Simulation summary

When the Cl_Se defect in cubic Y3AsSe3 (space group Pm-3m) is calculated with a hydrogen-like model (on r2SCAN+rVV10's band mass) (remark: a hydrogen-like estimate), the Cl donor ionization energy is 0.01 eV and the ionisation energy of the defect's deepest level with respect to the closer band edge is 0.01 eV.